- B-doped a-Ti0.50Si0.50/Si contact (sample 21, dopant on Si site 1 in plane 3, with 4 Si neighbors): HSE06 with spin–orbit coupling ΔE_seg (bulk reference) -0.759 eV, n-SBH change 0.646 eV
- Cu Σ5(210) GB with C_i (site 1) + S_Cu (tight site): PET-MAD (a learned potential) grain boundary segregation energy per defect -0.417 eV, GB energy 0.0359 J/m^2, grain-boundary free volume 1.57 angstrom
- Ga-doped a-Ti0.33Si0.67/Si contact (sample 2, dopant on Si site 4 in plane 3, with 4 Si neighbors): a tunnelling model on HSE06 with spin–orbit coupling log10 of the specific contact resistance in Ω cm² -9.27
- O-covered Rh(111): BEEF-vdW (VASP) E_ads(O) at 1/4 ML -1.69 eV, work function change at 1/4 ML 0.75 eV, out-of-plane O vibration frequency at 1/4 monolayer 454 cm-1
- C hopping along O-Si⁴⁺-O in amorphous SiO2, model A (around 3: Si-O-Si 119° and 126°): PET-MAD (a learned potential) formation energy with respect to the atom in crystalline silicon 3.88 eV, E_final − E_initial for the jump -0.444 eV
- O2 on a W monolayer on Re(0001) with 1/4 ML of preadsorbed O: HSE06 (our DFT code) activation energy for O2 dissociation 0.15 eV, energy of dissociative adsorption of O2 -8.88 eV, work function Φ before O2 reaches the surface 5.04 eV
- O2 on a monolayer of Re on V(110) at -2.5% strain, with oxygen at 3/4 ML: BEEF-vdW (Quantum ESPRESSO) (remark: may be unconverged) work function Φ before O2 reaches the surface 6.65 eV
- C hopping along CH2(for O)-Si⁴⁺-CH2(for O) at a Si(110)/SiO2 interface, model D (around 25: Si-O-Si 141° and 127°) at -2.0% strain: PET-MAD (a learned potential) E_final − E_initial for the jump 2.94 eV, migration energy 4.04 eV
- a Σ3(111) grain boundary in Rh with P for its roomy atom and P for its tight atom, in a 2-fold cell: r2SCAN grain boundary segregation energy per defect -0.666 eV, GB energy -1.60 J/m^2, grain-boundary free volume 1.74 angstrom, area-specific resistance (ASR) 1.255 fΩ m²
- S/O co-substituted (10-13) GB in Ru (O at the small-Voronoi-volume site, S at the large-Voronoi-volume site): r2SCAN (CP2K, on a learned potential's structure) area-specific resistance (ASR) 0.7594 fΩ m²
- O/Hf/Rh/Hf(0001): PET-MAD (a learned potential) E_ads(O) at 1/4 ML -7.52 eV, differential O adsorption energy from 1/4 to 1/2 ML -7.09 eV, ΔE_ads(O, 1/2 → 1 ML) -6.79 eV, out-of-plane O vibration frequency at 1/4 monolayer 442 cm-1
- S-doped a-Ti0.50Si0.50/Si contact (sample 1, dopant on Si site 4 in plane 5, with 4 Si neighbors): r2SCAN (our DFT code, unrelaxed) ΔE_seg (bulk reference) -0.112 eV, n-SBH change -0.294 eV
- the insertion of CHCl into H3C-GeH3: ωB97M-V (Psi4, def2-TZVPD, basis: jun-cc-pV(T+d)Z) energy barrier of the insertion reaction 37.96 kJ mol⁻¹, ΔE of reaction -350.35 kJ mol⁻¹, singlet-triplet energy difference of the attacking reactant 30.07 kJ mol⁻¹
- O hopping along Si³⁺-SiH2(for O)-Si⁴⁺ at a Si(111)/SiO2 interface, model A (across 22: Si-O-Si 141°) at -2.4% strain with charge -1: PET-MAD (a learned potential) energy of formation relative to the atom in the silicon crystal and an identically charged host -1.14 eV, E_final − E_initial for the jump -0.442 eV
- S jump along the Si(0)-Si(+1)-O linkage (entry 57, Si-Si distance 2.41 Å, Si-O-Si angle 152°) in model D of the Si(110)-SiO2 interface: HSE06 (CP2K, on a learned potential's structure, mesh: 2) E_final − E_initial for the jump 2.69 eV, migration energy 3.31 eV
- O/Al(111) at -2.5% strain: HSE06 (our DFT code, free layers: 2, k points: 12, layers: 4) E_ads(O) at 1/4 ML -4.34 eV, differential O adsorption energy from 1/4 to 1/2 ML -4.46 eV, ΔE_ads(O, 1/2 → 1 ML) -4.87 eV, work function change at 1/4 ML -0.06 eV
- monolayer Pt/Pd(111) surface with adsorbed oxygen: HSE06 (our DFT code) E_ads(O) at 1/4 ML -1.02 eV, differential O adsorption energy from 1/4 to 1/2 ML -0.434 eV, ΔE_ads(O, 1/2 → 1 ML) 0.813 eV, work function change at 1/4 ML 0.16 eV
- wide sample 5 of the Si/amorphous Ti0.50Si0.50 junction with Si replaced by Se at site 12 of the film (coordination shell of 4 Ti and 1 Si): r2SCAN (VASP, relaxed) ΔE_seg (bulk reference) -2.02 eV, n-SBH change 0.0283 eV, dopant-induced volume change 4.51 Å³
- oxygen adsorbed on +2%-strained Pt(111) after dosing 10 L O2 at 450 K: kinetic Monte Carlo on PET-MAD (a learned potential) oxygen coverage 0.58 ML
- Cu Σ9(221) grain boundary with O at interstitial site 1 (3× supercell): LDA (SIESTA, on a learned potential's structure, basis: double-ζ polarised, mesh ang: 30, transmission mesh ang: 130) area-specific resistance (ASR) 0.4167 fΩ m²
- silicon jump from O to O past the Ir-substituted Si⁴⁺ site in model D of the Si(110)–SiO2 interface (Si–O–Si bond angles 158° and 144° around site 29): r2SCAN (CP2K, on a learned potential's structure) formation energy with respect to the atom in crystalline silicon -0.219 eV, E_final − E_initial for the jump 0.438 eV
- Sb hopping along Si³⁺-O-Si⁴⁺ at a Si(110)/SiO2 interface, model A (across 19: Si-O-Si 143°) at -1.2% strain: HSE06 formation energy with respect to the atom in crystalline silicon 4.12 eV, E_final − E_initial for the jump -1.83 eV, migration energy 0.199 eV
- As replacing Si in atomic plane 2 of the interface between amorphous Ti0.50Si0.50 and Si (site 7, coordinated to 2 Ti and 4 Si, wide sample 1): a tunnelling model on HSE06 with spin–orbit coupling log10 of the specific contact resistance in Ω cm² -9.34
- O* on Ru_ML/Pt(111) after O2 exposure (14 L, T = 400 K): kinetic Monte Carlo on PET-MAD (a learned potential) oxygen coverage 0.78 ML